Calculated properties

TiSi3O8 [P2/m], ε_biax = +0.5% in the (001) plane by revTPSS → conduction-band effective mass 1.09 m0
anosovite-type tantalum(V) nitride, +1.5% uniaxial deformation along [100] by r2SCAN → conduction-band effective mass 0.45 m0
RaCaScPO6 [F-43m], fixed RaCaScSbO6 cell by MVS → conduction-band effective mass 1.90 m0
MgB2GeN4 [I-42m] by mBJ → conduction-band effective mass 0.64 m0
LiBrI6 [R-3m] by HSE06 → conduction-band effective mass 0.19 m0
AsS3F [Pc] by GLLB-SC (remark: doubtful) → conduction-band effective mass 1.22 m0
Ge2H12B2N2 [P21/c], external pressure of 4 GPa by LDA → conduction-band effective mass 0.55 m0
C6H16I2N2Pd [C2/c], external pressure of 3 GPa by r2SCAN+rVV10 → conduction-band effective mass 1.03 m0
SrMg2Bi2O8 [R-3] by PBEsol → conduction-band effective mass 0.23 m0
RbClF [I4/mmm] by PBEsol → conduction-band effective mass 1.46 m0
CsCuF6 [R-3] by TASK (remark: doubtful: the cell may not be fully relaxed) → conduction-band effective mass 5.54 m0
InGa3Al4As8 [C2], at 1.5 GPa by HSE06 → conduction-band effective mass 0.18 m0
C3H5N9 [P-1] by r2SCAN+D3(BJ) → conduction-band effective mass 2.34 m0
C8H10N2 [P21/c], external pressure of 6 GPa by optB88-vdW → conduction-band effective mass 1.39 m0
Zn4InAlO7 [P63/mmc], -2.4% uniaxial deformation along [1-100] by r2SCAN → conduction-band effective mass 0.27 m0
COSe [R3m], ε_biax = +1.5% in the (10-10) plane by LDA → conduction-band effective mass 1.16 m0
MgGe2I6 [C2/m] by rev-vdW-DF2 → conduction-band effective mass 0.40 m0
Mg6SeS2Te3 [P31m] by r2SCAN+D4 → conduction-band effective mass 0.25 m0
SiSb4Se7 [P-3m1] by r2SCAN (remark: doubtful: the gap is so narrow that the bands may be inverted) → conduction-band effective mass 0.15 m0
Li3AuI4 [Amm2] by PBEsol+U → conduction-band effective mass 0.23 m0
elpasolite-type Cs2KBiBr6 by PBEsol → conduction-band effective mass 0.48 m0
C12H12Cl4N2Pt [P-1] by vdW-DF3-opt2 → conduction-band effective mass 0.92 m0
LaLiCdAs2 [P3m1], +1.5% (0001) biaxial strain, out-of-plane dimension fixed by SCAN → conduction-band effective mass 0.20 m0
As2SeO6 [Ccce] by PBEsol → conduction-band effective mass 0.59 m0
carbon tetraiodide [I-42m] by TASK → conduction-band effective mass 1.12 m0
C10H8N2S2 [P21/c], external pressure of 4.5 GPa by HSE06+D3 → conduction-band effective mass 0.98 m0
SnPb2TeO4Br2 [Amm2], -1.2% biaxial strain in the (100) plane by HSE06 → conduction-band effective mass 0.32 m0
C10H8I2N2Pt [C2/c], external pressure of 2 GPa by LDA (remark: doubtful) → conduction-band effective mass 2.19 m0
tetragonal hafnium oxide, +1.6% axial strain along [110] at fixed cross-section by HSE06 → conduction-band effective mass 0.75 m0
Cu2SO3 [P21/c], ε_biax = -1.6% in the (010) plane by PBEsol → conduction-band effective mass 1.67 m0
COTe [R3m], external pressure of 0.5 GPa by HLE17 (remark: doubtful) → conduction-band effective mass 1.58 m0
C2H9N11O8 [C2/c] by vdW-DF3-opt2 → conduction-band effective mass 5.48 m0